First-principles data

Cu2SiS3 [Cmc21, No. 36], (100)-oriented surface, 10.8 Å slab / HSEsol / electron affinity 3.22 eV
RhCoCuAl3 [Amm2, No. 38], (010)-oriented surface, 4.1 Å slab / MS-B86bl / computed energy gap 0.00 eV
Bi5SbSe3Te6 [Cm] / LDA (remark: doubtful: the gap is so narrow that the bands may be inverted) / effective mass of electrons 0.10 m_e
Ca2AlNbO6 [P21/c, No. 14] / MACE-MPA-0 (machine-learned potential) / G_VRH 96.16 GPa / aggregate Young's modulus Y (VRH) 242.4 GPa / Poisson's ratio from the Hill-averaged bulk and shear moduli 0.261 / longitudinal sound speed in the polycrystalline material 8.321 km/s / shear sound speed (polycrystalline) 4.734 km/s / elastic Debye temperature θD 695.0 K
Fe4PdNi5 [Pmmm, No. 47], (110)-oriented surface, 6.1 Å slab / SevenNet-l3i5 (machine-learned potential) / surface formation energy 1.91 J m⁻²
CuIn3P2Te2 [P-4m2, No. 115], S(P) center, sublattice concentration 1/8 / optB88-vdW / computed energy of the lowest unoccupied state relative to the highest occupied state 0.000 eV
Mg8LaSb6 [R-3], Pb substituting for Sb, 1 in 12 / PBEsol (remark: doubtful) / ΔE_sub 0.85 eV
LaPtAl [Pnma, No. 62], Zn(Pt) center, sublattice concentration 1/8 / PET-OMat-S (machine-learned potential) / ΔE_sub 2.18 eV
Ta4Nb5 [P-3m1, No. 164], (10-10)-oriented surface, 8.0 Å slab / HISS / computed energy gap 0.00 eV
Nb4WC2N3 [P-6m2, No. 187], Mo(W) center, sublattice concentration 1/4 / r2SCAN / lattice parameter along the a axis 2.967 Å / unit-cell edge length c 14.37 Å / mean dopant–neighbour distance over the 6 closest atoms 2.175 Å / change in cell volume per atom -0.053 %
CrTi2ZrN4 [I4/mmm, No. 139], Vac(Ti)^× center, 32-atom supercell / PBEsol / near-Fermi-level density of states (DOS, window half-width ≈ 0.4 eV) 0.408 states/eV per atom / spin polarization P close to the Fermi level 7.43 % / net spin magnetization integrated over the cell 9.161 μB / maximum site-projected spin moment 1.970 μB
Ba3Au4 [Immm, No. 71], (100)-oriented surface, 10.9 Å slab / PBEsol / near-Fermi-level density of states (DOS, window half-width ≈ 0.2 eV) 0.618 states/eV per atom
ordered Ba0.5Ca0.5HfO3 [Imm2, No. 44], Vac(O)^× center (site 2 of 3), 30-atom supercell, referenced to the pure elements / OFR2 (remark: doubtful: it includes the strain energy of another functional's geometry) / E_f 6.80 eV
ordered Cs2AgP0.5As0.5 [Amm2, No. 38] / MACE-MPA-0 (machine-learned potential) / E_f -0.33 eV/atom
Mg2Sc3Ni2 [Cmmm], (110) surface, 7.2 Å film / PBEsol / ⟨dNN⟩ 2.613 Å / distance between the top and bottom atomic planes of the slab 6.454 Å / minimum nearest-neighbour distance 2.398 Å
SrHgSn [Cmc21, No. 36], Zr(Sr) center, sublattice concentration 1/8 / r2SCAN / near-Fermi-level density of states (DOS, window half-width ≈ 0.4 eV) 0.338 states/eV per atom